DFT results

Within r2SCAN+SOC, Sb substituting for Pd in Pd3In in Pm-3m (1 in 24) is found to have a DOS within ~0.4 eV of E$_{F}$ of 0.415 states/eV per atom.
Within HSEsol, the (0 0 1) facet of CaZnSn in Pnma (film 11.9 angstroms in thickness) is found to have a calculated E$_{gap}$ of 0.00 eV.
Within r2SCAN meta-GGA, AgCuAlInTe4 in I-4 is found to have a VRH shear modulus G of 19.56 GPa, a modulus of elasticity (Hill average) of 51.79 GPa, a mixing enthalpy with respect to I-42m AgCuAl$_{2}$Te$_{4}$ and I-42m AgCuIn$_{2}$Te$_{4}$ of -2.954 meV per atom, a Poisson's ratio ν$_{H}$ in the Hill approximation of 0.324, a longitudinal sound velocity v$_{l}$ (polycrystalline) of 3.656 km/s and an aggregate shear-wave velocity V$_{S}$ of 1.867 km/s.
The (0001) surface of Au4Zn in R-3m (11.4 Å film) was studied in DFT (PBEsol) (remark: doubtful), where its work function equals 5.26 eV.